Mg4AlSn [P4/mmm], Hg substituting for Al, 1 in 4 / PBEsol / substitution energy: -1.05 eV
RhPt2Zn4 [I4/mmm], neutral N interstitial, 28-atom cell, from the pure elements / HSE06 (remark: doubtful: it includes the strain energy of another functional's geometry) / defect formation energy: 3.05 eV
Ti2NiAs [P21/m], (010) surface, 3.6 Å film / MACE-MPA-0 (machine-learned potential) / specific surface energy: 1.62 J m⁻²
calcium silicon nitride (CaSiN2) [I-42d], Si-site Bi, sublattice concentration 1/16 / r²SCAN+D3(BJ)-ATM (remark: doubtful: it includes the strain energy of another functional's geometry) / substitution energy: 7.53 eV
(100)-oriented CsTiSeS2 surface [P-1], 5.4 Å thick / r2SCAN / specific surface energy: 0.24 J m⁻²
(010)-oriented Ti2TaAl3 surface [Cmmm], 5.9 Å thick / MS-B86bl (remark: doubtful: it includes the strain energy of another functional's geometry) / specific surface energy: 1.72 J m⁻²
TiCrCo2 [P4/mmm], neutral Co vacancy, relative to the pure elements, supercell of 32 atoms / SOGGA11 (remark: doubtful: it includes the strain energy of another functional's geometry) / defect formation energy: 0.91 eV
(100)-oriented ordered RbCl0.8I0.2 surface [C2/m], 13.6 Å thick / LAK / ionization potential: 4.62 eV
(11-20)-oriented ZnAlAsS surface [R3m], 7.8 Å thick / r2SCAN / calculated bandgap energy: 2.39 eV
Mg4Cd4S2AsTe5 [C2], long dopant–dopant distance / PBEsol (remark: doubtful: the moment doesn't fit the electron count, so bands are partly filled on this k-mesh) / total spin moment per cell: 1.454 Bohr magnetons / largest local magnetic moment (spin contribution): 0.272 Bohr magnetons
(11-20)-oriented Ga2AlBAs4 surface [R3m], 9.6 Å thick / BEEF-vdW / calculated E_g (direct): 0.934 eV
In3Al2N3As2 [Cm], neutral F interstitial, 30-atom cell, from the pure elements / PBEsol / defect formation energy: -2.88 eV